Calculated properties

HfRhPtGa (I-4m2, tetragonal) was studied in vdW-DF3-opt1, where its density of states within about 0.2 eV of the Fermi level equals 0.254 states/eV per atom and its mean Fermi velocity equals 3.102 10⁵ m/s.